First-principles data

- B3NPAs (Cm), (010) surface, 4.4 Å film: hybrid DFT (HSE06) CBM depth below vacuum 4.84 eV
- ordered GeSb₂S₀.₅Te₃.₅ (Pm), isolated sheet, 1 layer: HSE12s+SOC (remark: doubtful) CBM depth below vacuum 5.30 eV